Computed values

1. Si<sub>0.5</sub>Ge<sub>0.5</sub>(100)-(2×1):H surface (initially one H per dimer atom) with HCl added at a coverage of 4.9 nm⁻², recoil ejection of H from the surface, H coordinated to 1 Ge of the surface and sitting 1.98 Å below the top atom, one run after a 3.443 eV kick straight out along the normal, lateral cell area 1.22 nm², 0 K: r²SCAN molecular dynamics hydrogen height increase Δh at 41.34 fs 3.51 Å